First-principles data

Calculations on the (110) surface of Ta3MoN4 (P2/m) (7.5 Å film) with r²SCAN yield a vacuum work function of 4.38 eV. With GGA-PBEsol, we obtain for a neutral As vacancy (site 2 of 5) in Ga₂In₄PAs₅ (Pmm2, orthorhombic) (24-atom supercell, elemental reference states) an E_f of 2.35 eV.